{"compound": "gallium selenide", "space_group": "Fm-3m, cubic", "method": "HSE06", "remark": "doubtful: it includes the strain energy of another functional's geometry", "energy relative to the I4/mmm structure [meV/atom]": 47.44}
{"compound": "calcium carbide", "space_group": "P-1, triclinic", "system": "initially P-1, polymorph 2", "method": "PET-MAD-S 1.6 (machine-learned potential)", "remark": "doubtful", "energy relative to the I4/mmm structure [meV/atom]": -15.59}
{"compound": "TiNi3 intermetallic", "space_group": "P63/mmc, hexagonal", "method": "MEAM (force field)", "energy relative to the I4/mmm structure [meV/atom]": -30.78}
{"compound": "Ag7Ni2 intermetallic", "space_group": "I4/mmm, tetragonal", "system": "Immm starting geometry", "method": "PET-OMat-S (machine-learned potential)", "energy relative to the I4/mmm structure [meV/atom]": -49.74}
{"compound": "calcium peroxide", "space_group": "I41/amd, tetragonal", "method": "HSE06", "remark": "doubtful: it includes the strain energy of another functional's geometry", "energy relative to the I4/mmm structure [meV/atom]": 839.7}
{"compound": "cubic tin telluride", "method": "SCAN", "remark": "doubtful: it includes the strain energy of another functional's geometry", "energy relative to the I4/mmm structure [meV/atom]": -53.25}
{"compound": "Ti2Ag3 intermetallic", "space_group": "P4/nmm, tetragonal", "method": "LDA", "remark": "doubtful: it includes the strain energy of another functional's geometry", "energy relative to the I4/mmm structure [meV/atom]": -93.40}
{"compound": "PdCu2Si (palladium copper silicide)", "space_group": "Amm2, orthorhombic", "method": "RPA@r²SCAN", "energy relative to the I4/mmm structure [meV/atom]": 15.18}
{"compound": "La3Au2 intermetallic", "space_group": "R-3c, rhombohedral", "method": "AM05", "remark": "doubtful: it includes the strain energy of another functional's geometry", "energy relative to the I4/mmm structure [meV/atom]": 63.21}
{"compound": "Rh2Al3 intermetallic", "space_group": "Fddd, orthorhombic", "method": "AM05", "remark": "doubtful: it includes the strain energy of another functional's geometry", "energy relative to the I4/mmm structure [meV/atom]": 32.49}
{"compound": "fcc indium", "method": "HSE06", "remark": "doubtful: it includes the strain energy of another functional's geometry", "energy relative to the I4/mmm structure [meV/atom]": -25.71}
{"compound": "HfPd2Cu intermetallic", "space_group": "P4/mmm, tetragonal", "method": "WC", "remark": "doubtful: it includes the strain energy of another functional's geometry", "energy relative to the I4/mmm structure [meV/atom]": 84.36}
{"compound": "xenon difluoride", "space_group": "Fm-3m, cubic", "method": "HSE03", "remark": "doubtful: it includes the strain energy of another functional's geometry", "energy relative to the I4/mmm structure [meV/atom]": 1160}
{"compound": "AgCu8 intermetallic", "space_group": "P-31m, trigonal", "method": "LDA", "remark": "doubtful: it includes the strain energy of another functional's geometry", "energy relative to the I4/mmm structure [meV/atom]": 13.66}
{"compound": "VMo2", "space_group": "P21/m", "method": "WC", "remark": "doubtful: it includes the strain energy of another functional's geometry", "energy relative to the I4/mmm structure [meV/atom]": 36.15}
{"compound": "MgIrLi2 intermetallic", "space_group": "P4/mmm, tetragonal", "method": "PET-MAD-S 1.6 (machine-learned potential)", "energy relative to the I4/mmm structure [meV/atom]": 44.49}
{"compound": "mercurous fluoride", "space_group": "Fm-3m, cubic", "method": "RPA@r²SCAN", "energy relative to the I4/mmm structure [meV/atom]": 487.8}
{"compound": "Ag4SeF2", "space_group": "P21/m", "method": "r²SCAN+D3(BJ)", "remark": "doubtful: it includes the strain energy of another functional's geometry", "energy relative to the I4/mmm structure [meV/atom]": -125.5}
{"compound": "Mg2ZrCu intermetallic", "space_group": "Cmcm, orthorhombic", "method": "TM", "remark": "doubtful: it includes the strain energy of another functional's geometry", "energy relative to the I4/mmm structure [meV/atom]": 87.09}
{"compound": "tin selenide", "space_group": "P63mc, hexagonal", "method": "TM", "energy relative to the I4/mmm structure [meV/atom]": 162.9}
{"compound": "CaNi2Sb2", "space_group": "P4/nmm", "method": "r²SCAN-L", "remark": "doubtful: it includes the strain energy of another functional's geometry", "energy relative to the I4/mmm structure [meV/atom]": -23.89}
{"compound": "barium peroxide", "space_group": "I41/amd, tetragonal", "method": "PET-OMat-S (machine-learned potential)", "remark": "doubtful: it relaxed to a cell whose proportions differ from the given one's by over 8%", "energy relative to the I4/mmm structure [meV/atom]": 800.9}
{"compound": "TaMo6 intermetallic", "space_group": "R-3m, rhombohedral", "method": "r²SCAN+SOC", "remark": "doubtful: it includes the strain energy of another functional's geometry", "energy relative to the I4/mmm structure [meV/atom]": 3.84}
{"compound": "CrFe2Ru intermetallic", "space_group": "I-4m2, tetragonal", "method": "BEEF-vdW", "remark": "doubtful: it includes the strain energy of another functional's geometry", "energy relative to the I4/mmm structure [meV/atom]": 18.48}